Relaxed structures from a DFT study of an N vacancy near the interface of Si3N4 on Si(111)

They can include metastable forms and reference structures, such as a clean host or a free molecule. Learned potentials proposed many of the starting structures, and made any amorphous part.

A periodic cell (H25N82Si172, charge -1), relaxed in HSE06:
279
Lattice="11.5491 0 0 0 13.3358 0 -0.9832 0.6514 26.3475" pbc="T T T"
Si 1.613 3.413 0.502
Si 7.438 6.513 0.452
Si 11.143 6.684 0.469
Si 3.614 6.931 0.535
Si 1.786 10.184 0.629
Si 11.232 0.327 0.715
Si 5.284 3.611 0.703
Si 5.677 10.22 0.712
Si 3.486 0.211 0.787
Si 9.319 10.245 0.918
Si 9.348 3.39 1.003
Si 7.498 0.194 1.145
Si 1.648 5.703 1.19
Si 11.316 9.005 1.226
Si 7.472 8.861 1.376
Si 3.681 9.101 1.44
Si 5.444 5.773 1.517
Si 1.574 12.396 1.477
Si 5.468 12.419 1.545
Si 3.488 2.402 1.582
Si 7.261 2.483 1.611
Si 9.327 5.668 1.598
Si 11.33 2.417 1.718
Si 9.443 12.429 1.79
Si 1.677 5.685 3.668
Si 11.327 9.004 3.693
Si 3.637 9.042 3.801
Si 7.452 8.975 3.778
Si 1.633 12.382 3.848
Si 3.563 2.383 3.923
Si 7.39 2.408 3.948
Si 5.515 5.742 3.88
Si 9.355 5.703 3.932
Si 5.49 12.405 3.882
Si 11.311 2.37 4.026
Si 9.437 12.382 4.07
Si 1.692 7.899 4.531
Si 3.572 4.612 4.635
Si 9.403 7.942 4.61
Si 7.429 11.241 4.586
Si 3.576 11.26 4.599
Si 1.675 1.238 4.74
Si 5.489 1.275 4.722
Si 7.419 4.615 4.714
Si 11.322 4.618 4.651
Si 5.528 7.947 4.666
Si 11.339 11.193 4.676
Si 9.336 1.29 4.751
Si 1.699 7.888 6.924
Si 3.6 11.252 6.944
Si -0.249 4.582 7.015
Si 3.596 4.572 7.017
Si 5.522 7.933 7.016
Si 9.384 7.919 6.972
Si -0.224 11.245 7.015
Si 7.421 11.258 6.958
Si 1.684 1.235 7.083
Si 5.519 1.257 7.073
Si 9.346 1.254 7.098
Si 7.447 4.589 7.057
Si -0.232 6.802 7.749
Si 1.701 10.121 7.715
Si 9.357 10.153 7.695
Si 1.66 3.471 7.836
Si 3.61 6.781 7.786
Si 7.442 6.816 7.782
Si 5.51 10.164 7.784
Si 3.612 13.436 7.813
Si -0.255 13.479 7.849
Si 5.536 3.481 7.868
Si 9.366 3.468 7.865
Si 7.418 13.457 7.88
Si 1.706 10.142 10.038
Si 9.357 10.146 10.013
Si 3.635 6.736 10.148
Si -0.228 6.78 10.094
Si 7.423 6.79 10.128
Si 5.513 10.154 10.144
Si 9.355 3.429 10.242
Si 1.651 3.456 10.206
Si 3.631 13.413 10.152
Si -0.245 13.502 10.223
Si 5.577 3.461 10.254
Si 7.419 13.436 10.28
Si -0.248 9.048 10.683
Si 3.616 2.311 10.845
Si 3.584 8.976 10.805
Si 7.458 9.026 10.821
Si 9.361 5.692 10.854
Si 1.693 12.342 10.918
Si 9.393 12.311 10.912
Si 1.687 5.688 10.963
Si -0.271 2.391 11.129
Si 5.557 5.679 11.095
Si 5.484 12.318 11.124
Si 7.457 2.302 11.18
Si -0.257 9.028 12.964
Si 3.618 2.29 13.146
Si 3.518 8.97 13.107
Si 7.426 9.033 13.137
Si 9.364 5.742 13.169
Si 9.431 12.258 13.244
Si 1.777 5.697 13.329
Si 1.68 12.379 13.269
Si 5.609 5.68 13.535
Si -0.288 2.508 13.571
Si 5.417 12.261 13.562
Si 7.487 2.244 13.664
Si 9.392 7.984 13.835
Si 1.557 7.946 13.928
Si 5.475 8.034 13.987
Si -0.158 11.146 13.998
Si 7.47 11.192 14.022
Si 1.68 1.307 14.063
Si 3.655 4.428 14.074
Si -0.253 4.969 14.193
Si 3.418 11.027 14.156
Si 9.55 0.988 14.314
Si 7.647 4.61 14.337
Si 5.325 1.162 14.363
N 9.707 8.163 15.544
H 7.638 10.989 15.492
N 1.089 8.26 15.61
N 5.465 8.633 15.61
N 3.532 3.868 15.689
N 0.185 11.075 15.748
N 1.964 1.426 15.766
H 7.069 2.177 15.827
N -0.544 5.825 15.775
N 3.066 10.307 15.76
H 9.407 9.056 15.917
N 9.845 13.502 15.87
N 8.079 4.818 16.026
N 4.782 1.223 16.081
Si -0.374 7.575 16.245
H 6.218 8.27 16.189
Si 3.348 2.235 16.325
Si 1.432 9.839 16.338
H 1.519 0.789 16.434
Si 9.703 5.051 16.646
Si 4.377 9.502 16.612
H -0.312 3.242 16.705
Si -0.591 12.307 16.699
N 7.122 2.287 16.836
N 10.254 3.423 16.859
Si 8.773 13.327 17.231
Si 7.085 3.981 17.263
Si 4.014 4.408 17.277
N 7.038 13.031 17.297
Si 5.94 1.161 17.402
N 5.614 4.661 17.505
H 3.332 7.554 17.541
H 3.185 12.082 17.518
H 8.342 8.144 17.581
H 1.978 5.455 17.677
N 5.208 10.573 17.651
N 9.66 11.899 17.735
N 3.761 8.442 17.792
N 0.607 13.042 17.75
N 3.258 2.893 17.895
N -0.552 8.295 17.936
N 2.921 5.541 18.037
N 9.621 5.963 18.113
Si 6.568 11.532 18.066
H 0.137 0.472 18.234
Si 9.622 2.74 18.283
N 9.357 1.065 18.435
Si 9.43 7.62 18.4
N 2.978 11.844 18.481
N 8.182 3.694 18.631
Si 0.567 9.58 18.588
N 7.799 10.432 18.578
H 9.875 5.448 18.948
Si 1.305 11.886 18.876
N 5.101 1.456 19.032
H 0.135 3.527 19.143
Si 4.375 11.096 19.133
Si 9.221 11.22 19.232
Si 4.509 8.361 19.322
N -0.618 2.914 19.422
N 6.197 8.128 19.394
N 5.74 12.108 19.443
Si 3.756 2.589 19.464
H 7.304 1.18 19.554
Si 3.067 5.604 19.747
Si 7.398 9.29 19.721
Si 8.644 0.71 19.948
H 1.692 1.623 19.972
N 8.541 7.814 20.014
N 1.354 9.154 20.142
N 10.164 10.155 20.125
Si 7.78 4.207 20.18
N 3.728 7.127 20.158
Si 5.514 13.6 20.192
N 4.052 4.191 20.28
N 6.611 5.451 20.303
N 4.181 9.787 20.278
N 8.514 12.391 20.354
N 2.451 2.013 20.522
N 1.506 6.174 20.504
Si 6.909 7.041 20.484
N 1.406 12.129 20.58
Si 2.206 7.762 20.751
H 9.144 7.947 20.829
N 9.274 4.558 20.932
Si 10.363 3.192 20.989
N 9.153 1.862 21.152
N 6.756 3.27 21.227
Si 5.5 4.456 21.222
N 7.189 9.968 21.257
Si 1.315 10.532 21.327
N 4.328 13.015 21.313
N 6.533 0.694 21.572
Si 2.733 12.548 21.68
N 0.304 3.966 21.766
Si 10.146 10.123 21.803
Si 7.74 11.574 21.761
Si 0.639 5.626 21.865
Si 7.59 1.991 21.965
Si 3.748 9.661 22.015
Si 2.1 1.985 22.233
N 6.562 7.379 22.157
N 2.654 8.296 22.339
N 2.719 10.946 22.303
Si 9.431 5.066 22.522
N 10.691 6.252 22.515
N 0.131 10.358 22.499
Si 6.592 9.001 22.566
Si 5.469 13.18 22.591
N 9.1 11.214 22.69
N 9.555 8.72 22.828
N 2.423 13.713 22.839
N 5.194 5.02 22.876
N 6.493 11.92 23.021
H 2.577 5.492 23.073
N 5.046 9.55 23.076
N 0.624 1.994 23.195
N 3.353 2.73 23.267
N 8.057 5.511 23.332
N 1.659 5.891 23.259
N 9.96 3.655 23.416
Si 6.471 6.138 23.388
Si 0.112 3.595 23.481
N 7.813 1.937 23.663
Si 10.449 7.498 23.667
Si 1.941 7.553 23.745
Si 8.876 9.956 23.844
N 4.969 0.613 24.048
Si 4.414 3.888 24.009
Si 3.311 1.128 24.066
N 7.247 9.567 24.118
Si 5.902 10.675 24.07
N 0.402 8.198 24.166
Si 0.173 9.933 24.166
Si 6.37 1.564 24.569
Si 9.133 2.695 24.58
Si 0.599 1.773 24.9
N 5.622 3.026 24.893
H 3.88 7.998 24.924
N 10.173 10.188 24.945
H 2.03 11.169 24.938
Si 8.354 5.703 25.009
N 2.95 7.654 25.139
N 0.631 3.542 25.17
H 6.312 3.699 25.219
N 6.738 6.461 25.16
N 9.679 6.864 25.15
N 1.132 10.824 25.247
H 4.915 12.279 25.226
N 10.367 1.504 25.347
H 3.375 5.59 25.325
H 10.163 11.137 25.298
N 2.164 1.056 25.41
N 3.88 4.714 25.4
N 5.018 11.276 25.38
N 8.537 4.042 25.606
H 7.665 13.344 25.594
H 8.134 11.294 25.834
N 7.094 0.797 25.866

A periodic cell (H50N165Si344, charge +1), relaxed in HSE06:
559
Lattice="11.5491 13.3358 0 -11.5491 13.3358 0 -0.9832 0.6514 26.3475" pbc="T T T"
Si 1.613 3.392 0.492
Si -4.113 6.504 0.455
Si -0.403 6.685 0.469
Si 1.611 16.728 0.5
Si -4.113 19.84 0.452
Si -0.403 20.022 0.464
Si 3.614 6.926 0.557
Si 3.612 20.26 0.568
Si -5.864 10.205 0.718
Si 1.781 10.184 0.66
Si 5.687 10.206 0.714
Si -0.325 13.652 0.728
Si 11.227 13.651 0.723
Si -6.264 16.937 0.702
Si 5.285 16.939 0.708
Si 1.781 23.519 0.651
Si -8.058 13.526 0.77
Si 3.493 13.529 0.781
Si -2.228 10.235 0.931
Si -2.227 23.572 0.924
Si -2.198 3.385 0.992
Si -2.199 16.722 0.991
Si -4.061 13.521 1.149
Si 7.491 13.522 1.148
Si 1.648 5.689 1.182
Si 1.645 19.025 1.187
Si -0.231 8.998 1.264
Si -0.23 22.335 1.256
Si -4.072 8.85 1.391
Si 7.479 8.851 1.388
Si -7.866 9.101 1.453
Si 3.686 9.101 1.451
Si -9.972 12.398 1.488
Si -6.082 12.405 1.548
Si 1.576 12.4 1.494
Si 5.47 12.406 1.547
Si -6.101 19.1 1.52
Si 5.448 19.101 1.528
Si -2.218 5.664 1.592
Si -8.058 15.723 1.566
Si 3.491 15.727 1.573
Si -4.281 15.815 1.605
Si 7.268 15.815 1.607
Si -2.217 19.001 1.589
Si -0.218 2.413 1.713
Si -0.221 15.749 1.717
Si -2.114 12.424 1.798
Si 9.438 12.424 1.795
Si 1.675 5.691 3.665
Si -0.221 9.014 3.718
Si 1.673 19.027 3.669
Si -0.221 22.35 3.712
Si -4.098 8.98 3.793
Si 7.453 8.981 3.789
Si 3.64 9.054 3.812
Si 3.638 22.39 3.813
Si -2.194 5.712 3.93
Si -9.915 12.395 3.86
Si -6.061 12.409 3.888
Si 1.634 12.397 3.865
Si 5.49 12.411 3.888
Si -7.987 15.725 3.912
Si 3.56 15.728 3.918
Si -4.157 15.757 3.942
Si 7.391 15.757 3.945
Si -2.193 19.049 3.928
Si -6.033 19.085 3.884
Si 5.515 19.086 3.891
Si -0.239 2.382 4.022
Si -0.241 15.718 4.026
Si -2.119 12.391 4.079
Si 9.432 12.392 4.076
Si 1.698 7.905 4.533
Si 1.696 21.241 4.535
Si -0.226 4.63 4.649
Si 3.573 4.621 4.628
Si -2.146 7.949 4.619
Si -4.122 11.248 4.597
Si 7.429 11.249 4.594
Si -7.974 11.272 4.61
Si 3.577 11.273 4.609
Si 3.571 17.959 4.636
Si -2.144 21.286 4.617
Si -6.022 7.957 4.677
Si 5.53 7.956 4.673
Si -0.212 11.21 4.684
Si -9.873 14.592 4.74
Si -6.057 14.623 4.708
Si -2.213 14.64 4.748
Si 1.675 14.594 4.745
Si 5.49 14.625 4.71
Si 9.338 14.641 4.745
Si -4.126 17.963 4.711
Si -0.227 17.966 4.653
Si 7.422 17.962 4.715
Si -0.211 24.544 4.682
Si 1.696 7.907 6.927
Si 1.695 21.243 6.929
Si -0.253 4.606 7.015
Si -2.169 7.937 6.982
Si -6.033 7.954 7.03
Si 5.52 7.954 7.025
Si -7.957 11.272 6.954
Si -4.136 11.274 6.972
Si -0.232 11.268 7.024
Si 3.594 11.274 6.953
Si 7.418 11.277 6.968
Si -7.958 17.932 7.015
Si -0.254 17.943 7.019
Si 3.589 17.936 7.023
Si -2.166 21.275 6.981
Si -0.232 24.603 7.022
Si -4.106 4.614 7.058
Si -9.868 14.602 7.084
Si -6.033 14.619 7.058
Si -2.209 14.617 7.097
Si 1.678 14.607 7.091
Si 5.512 14.622 7.061
Si 9.342 14.618 7.092
Si -4.104 17.95 7.054
Si 1.694 10.141 7.714
Si -2.195 10.172 7.708
Si -2.193 23.508 7.71
Si 1.692 23.476 7.717
Si 1.659 3.505 7.841
Si -4.11 6.839 7.791
Si -0.231 6.824 7.753
Si 3.61 6.806 7.793
Si -6.049 10.184 7.798
Si 5.505 10.185 7.79
Si -11.808 13.51 7.838
Si -7.936 13.466 7.797
Si -0.26 13.51 7.841
Si 3.609 13.468 7.802
Si 3.606 20.144 7.803
Si -4.106 20.175 7.788
Si -0.231 20.161 7.758
Si -2.186 3.497 7.862
Si -4.137 13.483 7.868
Si 7.412 13.489 7.86
Si -6.014 16.843 7.855
Si -2.186 16.832 7.864
Si 1.657 16.846 7.852
Si 5.532 16.846 7.864
Si -2.201 10.171 10.03
Si 1.693 10.173 10.038
Si -2.196 23.51 10.033
Si 1.689 23.509 10.04
Si -4.134 6.823 10.14
Si -0.232 6.808 10.1
Si -7.918 13.456 10.13
Si 3.626 13.46 10.137
Si -0.231 20.149 10.105
Si -4.127 20.159 10.136
Si -2.201 3.471 10.24
Si 1.648 3.504 10.216
Si 3.632 6.773 10.16
Si -6.054 10.183 10.162
Si 5.507 10.186 10.153
Si -11.802 13.546 10.209
Si -0.256 13.546 10.213
Si -5.978 16.834 10.24
Si -2.201 16.806 10.242
Si 1.646 16.851 10.229
Si 3.625 20.116 10.172
Si -4.146 13.472 10.265
Si 7.408 13.484 10.253
Si 5.567 16.842 10.251
Si -0.249 9.071 10.699
Si -0.251 22.408 10.715
Si 3.572 9.017 10.814
Si -4.104 9.058 10.836
Si -7.934 15.687 10.83
Si 3.609 15.691 10.84
Si -4.098 22.394 10.837
Si 3.559 22.355 10.837
Si -2.191 5.732 10.867
Si -9.854 12.388 10.875
Si -2.169 12.353 10.887
Si 1.688 12.386 10.88
Si 9.377 12.362 10.879
Si -2.188 19.067 10.87
Si 1.687 5.74 10.988
Si 1.684 19.087 11.013
Si -0.275 2.436 11.118
Si -6.075 12.355 11.114
Si 5.482 12.362 11.097
Si -0.275 15.772 11.123
Si -5.992 19.047 11.095
Si 5.55 19.056 11.11
Si -4.099 15.675 11.161
Si 7.449 15.682 11.164
Si -0.282 9.056 12.988
Si -0.284 22.413 13.003
Si 3.498 9.029 13.127
Si -7.939 15.676 13.128
Si 3.602 15.688 13.139
Si -2.193 5.793 13.186
Si -4.159 9.073 13.154
Si -2.173 12.324 13.214
Si 9.383 12.343 13.201
Si -9.88 12.447 13.212
Si 1.666 12.443 13.224
Si -2.191 19.13 13.189
Si -4.151 22.41 13.156
Si 3.47 22.378 13.15
Si 1.782 5.758 13.372
Si 1.773 19.139 13.403
Si 5.429 12.339 13.531
Si -5.942 19.047 13.537
Si -0.295 2.562 13.557
Si -6.153 12.315 13.552
Si -4.079 15.627 13.637
Si 7.473 15.643 13.644
Si -0.295 15.899 13.562
Si 5.596 19.067 13.556
Si -2.191 8.034 13.865
Si -0.197 11.222 13.895
Si -2.184 21.371 13.876
Si -0.201 24.587 13.889
Si 1.549 8.015 13.998
Si -6.122 8.087 14.003
Si 5.447 8.059 13.991
Si -4.108 11.235 14.021
Si 7.458 11.243 14.012
Si -9.877 14.697 14.032
Si 1.669 14.698 14.046
Si 3.432 11.129 14.111
Si -7.889 17.8 14.084
Si 3.644 17.817 14.094
Si 1.523 21.398 14.077
Si -0.253 5.026 14.201
Si -8.164 11.117 14.174
Si -0.252 18.367 14.212
Si -3.91 4.655 14.344
Si -2.011 14.387 14.29
Si 9.532 14.396 14.296
Si -6.225 14.545 14.342
Si 5.325 14.564 14.343
Si -3.901 17.972 14.336
H -3.921 11.041 15.491
H 7.623 11.055 15.485
N -1.858 8.232 15.579
N 5.378 8.617 15.633
N -6.17 8.701 15.622
N -1.877 21.544 15.595
N 0.141 24.559 15.628
N 1.061 8.392 15.747
N 0.163 11.175 15.685
N -9.582 14.784 15.738
N -8.009 17.217 15.691
N 3.533 17.216 15.697
N -0.541 5.883 15.81
N 3.04 10.417 15.765
N -8.555 10.451 15.813
N 1.961 14.779 15.754
H -4.437 15.456 15.802
H 7.114 15.477 15.81
N -0.546 19.202 15.823
N 1.029 21.767 15.795
N -1.705 13.559 15.856
N 9.839 13.582 15.857
N -3.447 4.809 16.037
H -2.179 9.118 15.953
N -3.447 18.117 16.029
H -2.184 22.439 15.963
Si 1.395 10.043 16.133
N -6.759 14.578 16.07
N 4.785 14.577 16.069
H 6.12 8.248 16.222
H -5.418 8.359 16.214
Si -0.423 7.618 16.295
Si -8.2 15.581 16.309
Si 3.348 15.582 16.318
Si -0.427 20.948 16.313
Si 1.321 23.443 16.321
H -10.015 14.124 16.387
H 1.502 14.156 16.414
Si -1.827 5.029 16.649
Si 4.33 9.53 16.623
Si -7.255 9.571 16.628
Si -1.83 18.34 16.646
H -0.279 3.217 16.692
Si -0.623 12.372 16.661
H -0.277 16.532 16.698
Si -0.591 25.732 16.662
N -4.364 15.556 16.813
N 7.165 15.584 16.821
N -1.254 3.417 16.873
N -1.254 16.727 16.875
Si -2.801 13.371 17.202
Si 8.761 13.371 17.199
N -4.514 13.009 17.274
N 7.038 13.018 17.271
Si -4.426 17.255 17.26
Si 7.114 17.282 17.262
Si -7.508 17.725 17.28
Si 4.033 17.732 17.285
Si -5.605 14.487 17.382
Si 5.943 14.493 17.38
H 3.226 7.625 17.53
H -3.328 7.962 17.534
H 3.36 12.21 17.505
N -5.901 17.925 17.502
N 5.638 17.947 17.506
H 3.236 20.958 17.519
H -3.365 21.242 17.536
H -8.041 12.418 17.574
H 2.018 5.431 17.663
N -6.338 10.57 17.681
N 5.225 10.552 17.66
N -1.908 11.896 17.665
N -10.907 13.056 17.731
H 2.006 18.776 17.675
N -1.889 25.252 17.669
N 3.626 8.521 17.806
N 0.592 12.978 17.777
N 3.664 21.838 17.795
N -8.285 16.214 17.89
N 3.26 16.215 17.897
N 2.954 5.536 18.035
N -0.67 8.25 18.014
Si -4.949 11.505 18.042
Si 6.606 11.511 18.031
N 2.945 18.869 18.043
N -0.708 21.494 18.043
N 0.987 23.739 18.021
N -1.936 5.882 18.148
H -11.255 13.883 18.209
N -1.992 19.155 18.155
Si -1.895 2.726 18.294
H 0.139 13.715 18.322
Si -1.89 16.046 18.302
Si -2.246 7.506 18.396
N -2.144 14.364 18.441
N 9.381 14.388 18.433
Si -2.275 20.784 18.39
N -3.713 10.366 18.54
N 7.839 10.371 18.533
N 3.111 11.953 18.452
N -8.337 12.156 18.507
N -3.354 3.649 18.636
N -3.364 16.937 18.645
Si -10.002 11.936 18.71
Si 1.469 11.898 18.797
H -1.532 18.712 18.941
H -1.558 5.405 18.958
Si 0.103 9.456 19.022
N -6.417 14.77 19.017
N 5.119 14.767 19.015
Si 0.084 22.678 19.038
Si -2.314 24.556 19.14
H 0.149 3.52 19.177
Si 4.441 11.109 19.159
Si -7.107 11.155 19.178
Si -2.334 11.225 19.151
H 0.14 16.862 19.185
Si -7.112 8.383 19.304
Si 4.443 8.371 19.307
N -0.594 2.89 19.445
N -5.418 8.116 19.38
N -5.417 21.442 19.362
N -5.674 12.067 19.482
N 5.832 12.073 19.45
H -4.217 14.433 19.53
H 7.323 14.424 19.533
Si -7.784 15.896 19.453
Si 3.763 15.899 19.46
N -0.59 16.218 19.456
Si 3.077 5.577 19.747
Si -4.213 9.261 19.689
Si -4.205 22.589 19.674
Si 3.082 18.918 19.753
Si -2.868 14.011 19.947
Si 8.681 14.01 19.94
H -9.9 15.062 19.927
H 1.615 15.169 19.932
N -3.063 7.8 19.993
N -1.214 10.179 20.013
N -3.074 21.12 19.991
N -1.211 23.495 20.003
Si -3.754 4.181 20.178
N 3.706 7.125 20.153
Si -5.977 13.581 20.171
Si 5.576 13.586 20.168
Si -3.754 17.506 20.177
N 3.708 20.466 20.155
N -4.934 5.42 20.298
N 1.236 9.068 20.285
N -7.426 9.815 20.267
N 4.14 9.799 20.273
N -2.968 12.337 20.322
N 8.573 12.333 20.309
N -7.484 17.502 20.273
N 4.07 17.502 20.275
N -4.936 18.748 20.289
N -10.043 11.966 20.444
N 1.18 22.338 20.353
N 1.515 6.129 20.523
Si -4.71 7.019 20.476
N 1.476 12.004 20.501
N -9.101 15.323 20.496
N 2.443 15.314 20.504
N 1.531 19.445 20.541
Si -4.71 20.347 20.47
Si 2.199 7.706 20.807
H -2.467 7.905 20.82
Si 2.202 21.028 20.834
H -2.469 21.227 20.81
N -2.26 4.53 20.933
N -2.262 17.859 20.934
Si -1.175 3.159 21.017
Si -1.176 16.49 21.027
N -4.345 9.943 21.224
N 7.194 9.936 21.209
N -2.382 15.152 21.16
N 9.166 15.155 21.152
N -4.778 16.573 21.231
N 6.773 16.573 21.224
Si -6.039 17.752 21.224
Si 5.512 17.755 21.226
N -7.179 12.959 21.269
N 4.369 12.975 21.266
Si 1.375 10.495 21.397
Si 1.359 23.822 21.371
Si -8.784 12.513 21.62
Si 2.777 12.533 21.646
N -4.976 13.987 21.561
N 6.576 13.985 21.558
Si 7.736 11.547 21.712
Si -3.812 11.555 21.723
N 0.337 3.926 21.785
Si -1.34 10.105 21.797
N 0.34 17.252 21.793
Si -1.339 23.438 21.782
Si 0.662 5.585 21.899
Si 0.667 18.913 21.909
Si 3.772 9.648 22.034
Si -7.785 9.651 22.035
Si -3.942 15.297 21.975
Si 7.611 15.298 21.969
N -5.007 7.36 22.148
N -5.012 20.688 22.14
Si -9.465 15.301 22.209
Si 2.082 15.309 22.22
N -8.812 10.938 22.336
N 2.76 10.948 22.335
N 2.685 8.29 22.36
N 2.72 21.603 22.38
Si -2.114 5.042 22.524
N -0.839 6.215 22.526
N 0.154 10.409 22.523
Si -2.115 18.377 22.523
N -0.838 19.544 22.526
Si -4.944 22.31 22.542
N 0.144 23.775 22.516
Si -4.947 8.981 22.55
N -2.426 11.175 22.607
Si -6.06 13.143 22.572
Si 5.492 13.148 22.572
N -2.432 24.503 22.595
N -1.942 8.704 22.763
N -9.119 13.682 22.768
N 2.436 13.692 22.79
N -1.941 22.036 22.754
N -6.354 18.324 22.87
N 5.201 18.326 22.873
N -5.018 11.897 23.009
N 6.52 11.886 22.996
H 2.608 5.493 23.099
N 5.077 9.537 23.067
N -6.471 9.556 23.063
H 2.6 18.82 23.124
N -10.939 15.268 23.186
N 0.609 15.265 23.197
N -3.483 5.513 23.325
N 1.689 5.895 23.272
N -8.208 16.034 23.25
N 3.342 16.041 23.26
N -3.484 18.848 23.322
N 1.682 19.226 23.29
N -1.594 3.608 23.388
Si -5.08 6.115 23.392
N -1.597 16.94 23.388
Si -5.082 19.447 23.389
Si 0.107 3.533 23.486
Si 0.103 16.867 23.495
Si -1.073 7.477 23.66
N -3.737 15.239 23.67
N 7.814 15.243 23.665
Si -1.068 20.815 23.653
Si 1.963 7.548 23.771
Si -2.649 9.928 23.796
Si 1.968 20.884 23.778
Si -2.645 23.26 23.786
N -6.582 13.914 24.012
N 4.973 13.919 24.013
Si -8.247 14.419 24.029
Si 3.309 14.432 24.044
Si -7.147 17.191 24.004
Si 4.406 17.198 24.01
N 0.418 8.203 24.146
N -4.266 9.541 24.082
Si -5.608 10.66 24.072
Si 5.942 10.652 24.067
N 0.421 21.549 24.134
N -4.263 22.873 24.073
Si 0.184 9.935 24.191
Si 0.184 23.283 24.174
Si -2.416 2.67 24.582
Si -5.188 14.865 24.565
Si 6.366 14.871 24.565
Si -2.419 16.004 24.584
N -1.383 10.165 24.913
Si -10.954 15.057 24.895
Si 0.595 15.057 24.906
N -5.941 16.324 24.881
N 5.61 16.327 24.885
N -1.383 23.503 24.906
Si -3.189 5.702 25.008
H 3.899 7.986 24.954
H -9.53 11.194 24.961
H 2.024 11.184 24.971
Si -3.188 19.04 25.005
H 3.892 21.33 24.967
N -1.866 6.875 25.137
N -1.863 20.212 25.132
N 0.634 3.498 25.158
N -4.808 6.452 25.155
N 2.961 7.659 25.16
H -6.601 12.255 25.225
H 4.954 12.252 25.219
N 0.63 16.834 25.167
H -5.258 16.997 25.221
H 6.291 17 25.23
N -4.809 19.789 25.151
N 2.959 20.989 25.174
N -1.189 1.476 25.346
N 1.127 10.827 25.272
H -1.418 11.089 25.324
H -8.172 18.905 25.32
H 3.388 18.915 25.326
N 1.127 24.166 25.265
H -1.422 24.429 25.312
N 5.062 11.25 25.377
N -6.487 11.254 25.383
N -9.384 14.337 25.382
N 2.169 14.344 25.393
N -1.191 14.81 25.351
N -7.665 18.031 25.391
N 3.888 18.037 25.397
N -2.997 4.036 25.592
H -3.885 13.321 25.608
H 7.673 13.33 25.608
N -2.997 17.373 25.591
H -3.402 11.27 25.84
H 8.144 11.273 25.834
N -4.476 14.1 25.866
N 7.081 14.107 25.865
